Formula & Space group & Case & Method & Remark & Result \\
\hline
Mg5Ag6Al & C2/m & - & HISS & - & density of states within about 0.4 eV of the Fermi level 0.225 states/eV per atom \\
MnCrGa & #42 & - & r2SCAN & - & density of states within about 0.4 eV of the Fermi level 0.686 states/eV per atom \\
La$_{9}$Ru$_{4}$In$_{5}$ & #139 & $\mathrm{Zn_{In}}$ defect (8-fold site), 1 out of 10 & HISS & - & density of states within about 0.4 eV of the Fermi level 0.498 states/eV per atom \\
ScTi$_{7}$In$_{2}$C$_{4}$P$_{2}$ & #8 & short dopant–dopant distance & r2SCAN & - & density of states within about 0.4 eV of the Fermi level 0.476 states/eV per atom; interaction energy of the pair (negative for attraction) 0.211 eV \\
MgLaSn & #129 & - & HSE12s & - & density of states within about 0.4 eV of the Fermi level 0.634 states/eV per atom \\
Mg2Pt3Si & R-3m & neutral Mg-on-Si antisite, 24-atom cell & LDA & - & density of states within about 0.4 eV of the Fermi level 0.241 states/eV per atom \\
Zr$_{2}$Pt$_{3}$Se$_{10}$ & #164 & $\mathrm{Sb_{Se}}$ defect (site 4 of 5), 1 out of 30 & rVV10 & - & density of states within about 0.4 eV of the Fermi level 0.237 states/eV per atom \\
Mg$_{3}$Y$_{2}$ & #123 & neutral $\mathrm{V_{Mg}}$ defect (site 3 of 4), 40-atom supercell & HSE06 & - & density of states within about 0.4 eV of the Fermi level 0.689 states/eV per atom \\
CaPtPdAl$_{2}$ & #129 & neutral $\mathrm{V_{Ca}}$ defect, 40-atom supercell & HSE06 & - & density of states within about 0.4 eV of the Fermi level 0.383 states/eV per atom \\
La$_{3}$Ag$_{3}$Ga$_{6}$Al$_{2}$In & #22 & - & PBEsol & - & density of states within about 0.4 eV of the Fermi level 0.278 states/eV per atom; energy of mixing from LaAgGa2Al and LaAgGa2In in the I-4m2 structure 0.072 meV/atom \\
HfTiZn2 & Fm-3m & - & SCAN+rVV10 & - & density of states within about 0.4 eV of the Fermi level 0.543 states/eV per atom \\
Nb$_{3}$MoAl$_{2}$C$_{2}$ & #156 & vanadium replacing niobium (site 1 of 3), 1 out of 12 & r2SCAN & - & density of states within about 0.4 eV of the Fermi level 0.390 states/eV per atom \\
FePd$_{3}$ & #194 & $\mathrm{Co_{Fe}}$ defect, 1 out of 6 & rMS-RPBEl & - & density of states within about 0.4 eV of the Fermi level 0.812 states/eV per atom; spin polarisation near the Fermi level -39.55 %; net spin moment of the cell 24.25 μB; largest spin moment on one atom 3.408 μB \\
La2IrRhP2O2 & P-4m2 & - & r2SCAN+rVV10 & - & density of states within about 0.4 eV of the Fermi level 0.425 states/eV per atom \\
Ti$_{3}$AuC & #221 & $\mathrm{Si_{C}}$ defect, 1 out of 8 & r2SCAN & - & density of states within about 0.4 eV of the Fermi level 0.702 states/eV per atom \\
ZrTaC$_{2}$ & #166 & neutral $\mathrm{V_{C}}$ defect (next to 6 Ta), 32-atom supercell & PBEsol & - & density of states within about 0.4 eV of the Fermi level 0.274 states/eV per atom \\
TiNbCN & #187 & neutral $\mathrm{V_{N}}$ defect (next to 5 Ti), 36-atom supercell & r2SCAN+SOC & - & density of states within about 0.4 eV of the Fermi level 0.454 states/eV per atom \\
Fe$_{2}$CoGa & #123 & $\mathrm{Ru_{Co}}$ defect, 1 out of 8 & PBEsol & - & density of states within about 0.4 eV of the Fermi level 0.831 states/eV per atom; spin polarisation near the Fermi level -49.81 %; net spin moment of the cell 48.48 μB; largest spin moment on one atom 2.491 μB \\
Mg$_{2}$RuPt$_{9}$ & #123 & neutral $\mathrm{V_{Mg}}$ defect, 24-atom supercell & SCAN & - & density of states within about 0.4 eV of the Fermi level 0.919 states/eV per atom \\
Hf$_{3}$B$_{2}$Bi & #194 & neutral $\mathrm{N_{i}}$ defect, 36-atom supercell & TM & - & density of states within about 0.4 eV of the Fermi level 0.387 states/eV per atom \\
Rh$_{3}$NiZn$_{4}$ & #123 & $\mathrm{Ga_{Zn}}$ defect (14-fold site), 6.25% Ga doping & r2SCAN & - & density of states within about 0.4 eV of the Fermi level 0.508 states/eV per atom \\
Sc$_{6}$Ru$_{5}$Sn & #12 & $\mathrm{Lu_{Sc}}$ defect (9-fold site), 1 out of 12 & HISS & - & density of states within about 0.4 eV of the Fermi level 0.280 states/eV per atom \\
Pb$_{2}$TiNbO$_{6}$ & #123 & $\mathrm{Zr_{Ti}}$ defect, 1 out of 4 & PBEsol & - & density of states within about 0.4 eV of the Fermi level 0.289 states/eV per atom \\
SnGe$_{11}$ & #146 & $\mathrm{Si_{Sn}}$ defect, 1 out of 4 & r2SCAN & - & density of states within about 0.4 eV of the Fermi level 0.035 states/eV per atom \\
Ta$_{2}$WMo$_{8}$ & #12 & - & r2SCAN+SOC & - & density of states within about 0.4 eV of the Fermi level 0.472 states/eV per atom \\
Hf4Co7Ge6 & Im-3m & Ni substituting for Co (6-fold site), 7.14% Ni & HSE06 & - & density of states within about 0.4 eV of the Fermi level 0.364 states/eV per atom \\
PbCd2Sn2Te5 & Cm & - & MS0 & - & density of states within about 0.4 eV of the Fermi level 0.196 states/eV per atom \\
Mg$_{5}$Au$_{6}$Ga & #12 & neutral $\mathrm{Ga_{Mg}}$ defect (next to 8 Au), 24-atom supercell & mBEEF & doubtful & density of states within about 0.4 eV of the Fermi level 0.315 states/eV per atom \\
AuCu$_{2}$In & #119 & $\mathrm{Pt_{Au}}$ defect, 1 out of 9 & PBEsol & - & density of states within about 0.4 eV of the Fermi level 0.306 states/eV per atom \\
PtPd$_{4}$Bi & #12 & - & r2SCAN & - & density of states within about 0.4 eV of the Fermi level 0.719 states/eV per atom \\
CaLa$_{3}$Se$_{4}$ & #221 & neutral $\mathrm{Xe_{i}}$ defect, 32-atom supercell & r2SCAN & - & density of states within about 0.4 eV of the Fermi level 0.478 states/eV per atom \\
Fe5NiB6 & Amm2 & Se substituting for B (site 1 of 4), 1 in 18 & r2SCAN & doubtful: the cell isn't fully relaxed & density of states within about 0.4 eV of the Fermi level 0.464 states/eV per atom; spin polarisation near the Fermi level -37.89 %; net spin moment of the cell 26.56 μB; largest spin moment on one atom 2.158 μB \\